DFT results

Compound & System & Theory & Remark & Result \\
\hline
O(2×2)/Ru(0001) surface with hcp-site O at 1/4 ML coverage & surface Ru atom (bonded to O and 9 Ru, and to Cl of the adsorbate; 1.1 Å below the adsorbate-free surface's top heavy atom; one of 3 alike) beside adsorbed atomic Cl, 0.99 nm⁻² coverage & r2SCAN ΔSCF on r2SCAN+rVV10 geometries & - & Ru 3d5/2 core-level binding energy relative to E$_F$ (calibrated against one experimental peak) 280.22 eV; Ru 3d5/2 binding energy shift relative to the substrate peak 0.22 eV; initial-state component of the Ru 3d5/2 binding energy shift with respect to the substrate line 0.27 eV; Ru 3d5/2 XPS shift due to final-state effects, measured from the substrate's own peak -0.05 eV \\
clean RuAl(110) slab & surface Ru atom (bonded to H, 6 Al and 4 Ru, and to P of the adsorbate; 0.1 Å above the adsorbate-free surface's top heavy atom; one of 2 alike) beside reacted PH3 (split into HP (on Ru) and 2 × H (on Ru)), 1.00 nm⁻² coverage & PBEsol ΔSCF on r2SCAN+rVV10 geometries & its lab check passed, but had no case like this; its calibration, in a metal, may not carry over; other products may be lower & Ru 3d5/2 core-level binding energy relative to E$_F$ (calibrated against one experimental peak) 279.17 eV \\